First-principles data

At the DD-r²SCAN + one-dimensional multiphonon theory with HSE06 coupling level, a S dopant on an O site (S_O) in m-HfO2 (on the O site with 3 Hf neighbours at a mean 2.08 Å, net spin 1 μB at charge +1 and 0 μB at charge 0) (remark: it has rearranged away from the named sites; one charge is never the lowest (negative U); the host also self-traps holes; depends on where the coupling is taken; such values missed their lab check badly, and real capture can be far faster) shows a direct multiphonon capture cross-section at 300 K (hole capture at charge 0) of 1.5e-17 cm².
At the HISS + one-dimensional multiphonon theory with HSE06 coupling level, an Al dopant on a Zn site next to an O vacancy defect (Al_Zn–Vac_O) in InGaZnO4 (indium gallium zinc oxide) (P2/m, #10) (with its cations ordered, on the O site with 3 In + 1 Zn neighbours at a mean 2.12 Å, net spin 1 μB at charge +2 and 0 μB at charge +1, in a metastable form at charge +1) (remark: one charge is never the lowest (negative U); the pair isn't bound at some charges; near or past the s-wave limit, so it only shows fast capture; such values missed their lab check badly, and real capture can be far faster) shows a direct multiphonon capture cross-section at 300 K (electron capture at charge +2) of 9.3e-12 cm².
According to HSE06 + one-dimensional multiphonon theory, a Ge dopant on a N site (Ge_N) in wurtzite GaN (net spin 3 μB at charge +2 and 2 μB at charge +1, in a metastable form at charge +1) (remark: the carrier changes its orbital on the way; such values missed their lab check badly, and real capture can be far faster) has a direct multiphonon capture cross-section at 300 K (hole capture at charge +1) of 2.4e-18 cm², a direct multiphonon capture cross-section at 150 K (hole capture at charge +1) of 2.9e-19 cm², a direct multiphonon capture cross-section at 450 K (hole capture at charge +1) of 7.2e-18 cm², a direct multiphonon capture coefficient at 300 K (hole capture at charge +1) of 2.4e-11 cm³/s and an activation energy of the capture cross-section near 300 K (hole capture at charge +1) of 0.07 eV.
According to HISS + one-dimensional multiphonon theory with HSE06 coupling, the Sb–vacancy pair (E center) (Sb_Ge–Vac_Ge) in diamond-cubic Ge (Fd-3m, #227) (net spin 1 μB at charge 0 and 2 μB at charge -1) (remark: the spin is unsure; the carrier changes its orbital on the way; from an extrapolated curve; other routes probably dominate; such values missed their lab check badly, and real capture can be far faster) has a direct multiphonon capture cross-section at 300 K (hole capture at charge -1) of 1.8e-14 cm².